DFT (r2SCAN) predicts that vanadium hopping between interstitial positions in 3C-silicon carbide (F-43m, #216) (path: the lowest for long-range travel, charge +2) (remark: a change of spin could lower the barrier; not checked against measurements) has an activation barrier for hopping of 2.85 eV.

DD-PBE0 on HSE06 geometries predicts that O on N's site next to Si on N's site in beta-Si3N4 (P63/m) (charge -1, spin 1/2, on the N site with 3 Si at a mean 1.74 Å and the N site with 3 Si at a mean 1.74 Å, about C1 symmetry, nucleus: O with 2 Si at 1.59 to 1.66 Å, part of the defect, 2.54 Å from the atom with the most spin) has an isotropic part of the ¹⁷O hyperfine tensor of -54.0 MHz, a ¹⁷O anisotropic hfi parameter (A∥ − a)/2 of -7.73 MHz, a ¹⁷O quadrupole coupling constant of -4.56 MHz and a net unpaired spin inside the atomic Voronoi polyhedron of 0.072 electrons.

DFT (r2SCAN) gives polar orthorhombic (Pca21) ZrO2 with V on 12.5% of the cation sites and N on 6.25% of the anion sites (stress-free, one quasi-random Zr28V4O60N4 cell, uniform polarization reversal with the polar and spacer layers swapping roles) (remark: the same calculation in r2SCAN+rVV10 missed its lab check; the polar phase is strongly distorted; a more distorted form of the stress-free polar phase is lower; real films switch at far lower fields) an Ec (intrinsic, max. path slope, forward) of 7.5 MV/cm and an ideal coercive field from the steepest point of the switching energy profile, backward of 1.3 MV/cm.

G0W0@ωB97X-D3(BJ)//ωB97X-D3(BJ) predicts that gaseous CrS2 (name: chromium disulfide) (remark: not checked against measurements; spin-contaminated) has a vertical ionization energy from occupied level 13 (counted from the HOMO, degenerate levels as one) of 11.4 eV, a vertical ionization energy from occupied level 14 (counted from the HOMO, degenerate levels as one) of 11.9 eV, a vertical ionization energy from occupied level 15 (counted from the HOMO, degenerate levels as one) of 20.0 eV, a vertical ionization energy from occupied level 16 (counted from the HOMO, degenerate levels as one) of 20.4 eV, a vertical ionization energy from occupied level 17 (counted from the HOMO, degenerate levels as one) of 20.9 eV and a vertical ionization energy from occupied level 18 (counted from the HOMO, degenerate levels as one) of 21.2 eV.

DD-PBE0 on HSE06 geometries gives a S-vacancy complex (S_C–V_C) in diamond (carbon) (charge -1, spin 1/2, about D3d symmetry, nucleus: S with 6 C at 1.97 Å, part of the defect and with the most spin) a ³³S quadrupolar coupling constant CQ of -13.4 MHz and a net unpaired spin inside the atomic Voronoi polyhedron of 0.166 electrons.

r2SCAN+rVV10 gives a Si atom (in C3H9Si; bonded to 3 C, and to O of the surface) of reacted SiMe3Cl (split into C3H9Si (on O) and Cl (on Sn)) on bare rutile SnO2(110) (coverage 0.78 per nm²) (remark: other products may be lower) a minimum Si–C bond length of 1.85 Å, a largest bond length d(Si–C) of 1.88 Å, a Si–O bond length to the surface of 1.71 Å and a z − z(top heavy atom of the adsorbate-free surface) of 1.7 Å.

DFT (r2SCAN) gives an O atom (bonded to 1 In and 2 Ga; 3.16 Å from the defect) at an O vacancy holding one H (charge -1; as H on metal; the missing O was bonded to 1 In and 2 Ga; nearest metals Ga at 1.4 Å, Ga at 1.6 Å, In at 2.4 Å, Ga at 2.9 Å and Ga at 3.4 Å) in amorphous indium gallium oxide with an atomic In:Ga ratio of 1:5 (remark: not checked against measurements; a learned potential made the glass; metals trap two of the electrons, and in HSE06 such forms are almost never as stable as charge +1; without the cell's charged background, about 0.2 eV higher per unit of positive charge; with the core hole its sign may differ) an O 1s XPS binding energy shift (initial-state approximation) referenced to the mean of all O sites in the defect-free film of 0.09 eV and an initial-state O 1s core-level shift (CLS) from the same atom's binding energy in the pristine structure of 0.12 eV.

hybrid DFT (HSE06) predicts that interstitial Co in cubic scandia (remark: a lower state may be missing; this method missed its lab check on levels) has a zero-phonon line for electron capture in charge state +2 of 2.96 eV, a lattice reorganization energy λ (e⁻ capture, initial q = +2) of 0.94 eV, an average vibrational quantum for electron capture by a centre of charge +2 of 70 meV, a lower limit of the Huang-Rhys parameter for electron capture at q = +2 of 13.4, a classical activation energy for non-radiative electron capture by a centre of charge +2 of 1.10 eV and a photoluminescence peak energy for radiative recombination of a conduction-band electron with the defect in charge state +2 of 2.03 eV.